Crystal	Case	Theory	Remark	Result
aqueous conversion of [Y(SO4)(H2O)7]⁺ (square antiprismatic, singlet, ligand bound by 1 sulfuryl O) to [Y(SO4)(H2O)8]⁺ (tricapped trigonal prismatic, singlet, ligand bound by 1 sulfuryl O)	balanced by liquid water; ligand, in any protonation state: sulfate	ωB97M-V/SMD//B3LYP-D4 with no outer waters	not checked against measurements	standard ΔG at 25 °C 11.2 kJ mol⁻¹
wurtzite CoO(0001) with 5.7 bridging OH per nm² (a model of cobalt's native oxide)	reaction OH* + AcOH → OAc* + H2O (AcOH = acetic acid), 1.40 nm² cell, gas at 10 Pa	transition-state theory on rev-vdW-DF2//r2SCAN+rVV10	this method missed its lab check on sticking probabilities; an upper limit; no saddle was found; this method nearly closes the oxide's gap; with estimated vibrations	log10 of the reaction probability per surface collision at 250 °C 0.0